Computed values

compound  method  remark  thermochemical threshold energy at 0 K [eV]
H atom elimination from WHF5 upon gas-phase electron capture to leave the WF5⁻ anion  ωB97M-V//ωB97X-D3(BJ)  not checked against measurements  -0.44
gas-phase dissociative ionization e⁻ + MoOCl(OtBu) → MoCl(OtBu) + O⁺ + 2 e⁻  r2SCAN-D4//ωB97X-D3(BJ)  not checked against measurements  20.54
gas-phase dissociative ionization e⁻ + SnMe3(NSi2H6) → SnMe3⁺ + NSi2H6 + 2 e⁻  B2GP-PLYP-D3(BJ)//ωB97X-D3(BJ)  not checked against measurements  10.18
ion-pair production in the gas phase (e + PtOBr2 → PtBr2⁺ + O⁻ + e)  B2GP-PLYP-D3(BJ)//ωB97X-D3(BJ)  not checked against measurements; a ground state's spin is unsure  11.14
capture of a free electron by vapor-phase SeO(OH)2 with dissociation to SeO(OH)⁻ + OH  CCSD(T)//ωB97X-D3(BJ)  not checked against measurements  1.45
the gas-phase dissociative electron attachment e⁻ + Si(GeH3)(OMe)3 → Si(GeH3)(OMe)2⁻ + OCH3  r2SCAN-D4//ωB97X-D3(BJ)  not checked against measurements  3.20
the gas-phase dissociative electron attachment e⁻ + Ge(OH)(OtBu) → Ge(OH)⁻ + OtBu  PBE0-D3(BJ)//ωB97X-D3(BJ)  not checked against measurements  3.21
the gas-phase ion-pair formation e⁻ + CoOBr → CoO⁺ + Br⁻ + e⁻  PBE0-D3(BJ)//ωB97X-D3(BJ)  not checked against measurements  8.89